First-principles data

LAK on r2SCAN geometries run on a-InGaZnO (In:Ga:Zn = 4:2:3), In atom (bonded to 5 O; to 6 O without the defect; 2.13 Å from the defect) at an O vacancy holding one H (charge -1; as H on metal; the missing O was bonded to 1 In, 1 Ga and 2 Zn; nearest metals In at 1.4 Å, In at 2.1 Å, In at 2.1 Å, Zn at 3.0 Å and Ga at 3.4 Å) (remark: such values missed their lab check, which had only other elements; a learned potential made the glass; metals trap two of the electrons, and in HSE06 such forms are almost never as stable as charge +1; the sign means little, as η is near 1) finished: ¹¹⁵In nuclear quadrupole coupling constant (C_Q) = 245 MHz
LAK on r2SCAN geometries run on InGaZnO4 in a low-density amorphous state at 5.24 g/cm³, In atom (bonded to 5 O; 2.65 Å from the defect) at interstitial H (charge -1; as a hydroxyl; nearest metals Zn at 2.5 Å, In at 2.7 Å, Zn at 2.7 Å, Ga at 3.0 Å and Zn at 3.2 Å) (remark: such values missed their lab check, which had only other elements; a learned potential made the glass; metals trap two of the electrons, and in HSE06 such forms are almost never as stable as charge +1; includes a lasting rearrangement of the glass; the sign means little, as η is near 1) finished: ¹¹⁵In nuclear quadrupole coupling constant (C_Q) = -146 MHz
HSE06 on r2SCAN geometries run on a-InGaZnO (In:Ga:Zn = 2:1:1), In atom (bonded to 6 O; 3.39 Å from the defect) at interstitial H (charge -1; as a hydroxyl; nearest metals In at 2.7 Å, In at 2.8 Å, In at 2.9 Å, Ga at 2.9 Å and Ga at 2.9 Å) (remark: such values missed their lab check, which had only other elements; a learned potential made the glass; metals trap two of the electrons, and in HSE06 such forms are almost never as stable as charge +1; includes a lasting rearrangement of the glass; the sign means little, as η is near 1) finished: ¹¹⁵In nuclear quadrupole coupling constant (C_Q) = -161 MHz
HSE06 on r2SCAN geometries run on amorphous In-Ga-Zn oxide (In:Ga:Zn = 1:2:1), In atom (bonded to 5 O; 3.96 Å from the defect) at an O vacancy (charge 0; the missing O was bonded to 1 In, 2 Ga and 1 Zn; nearest metals Ga at 1.6 Å, In at 1.7 Å, Ga at 2.5 Å, Zn at 2.6 Å and In at 3.8 Å) (remark: such values missed their lab check, which had only other elements; a learned potential made the glass) finished: ¹¹⁵In nuclear quadrupole coupling constant (C_Q) = -317 MHz
LAK on r2SCAN geometries run on amorphous In-Ga-Zn oxide (In:Ga:Zn = 3:1:2), In atom (bonded to 6 O; 3.97 Å from the defect) at an O vacancy holding one H (charge +1; as H on metal; the missing O was bonded to 1 In and 3 Zn; nearest metals Zn at 2.0 Å, In at 2.1 Å, Zn at 2.4 Å, Zn at 2.5 Å and Zn at 3.4 Å) (remark: such values missed their lab check, which had only other elements; a learned potential made the glass) finished: ¹¹⁵In nuclear quadrupole coupling constant (C_Q) = -175 MHz
LAK on r2SCAN geometries run on a-InGaZnO (In:Ga:Zn = 10:1:1), In atom (bonded to 6 O; 3.76 Å from the defect) at interstitial H (charge -1; as H on metal; nearest metals In at 1.9 Å, In at 2.2 Å, In at 2.5 Å, In at 3.4 Å and In at 3.6 Å) (remark: such values missed their lab check, which had only other elements; a learned potential made the glass; usually not the lowest form at this charge; includes a lasting rearrangement of the glass) finished: ¹¹⁵In nuclear quadrupole coupling constant (C_Q) = -144 MHz
HSE06 on r2SCAN geometries run on a-InGaZnO (In:Ga:Zn = 4:1:1), In atom (bonded to 5 O at 2.08 to 2.27 Å), pristine structure from quench run 2 (remark: such values missed their lab check, which had only other elements; a learned potential made the glass) finished: ¹¹⁵In nuclear quadrupole coupling constant (C_Q) = -99 MHz
r2SCAN run on a-InGaZnO (In:Ga:Zn = 3:1:1), In atom (bonded to 6 O; 3.24 Å from the defect) at an O vacancy (charge 0; the missing O was bonded to 3 In; nearest metals In at 1.7 Å, In at 1.8 Å, In at 2.2 Å, In at 3.2 Å and Ga at 3.6 Å) (remark: such values missed their lab check, which had only other elements; a learned potential made the glass) finished: ¹¹⁵In nuclear quadrupole coupling constant (C_Q) = 207 MHz, electric-field-gradient (EFG) asymmetry η = 0.47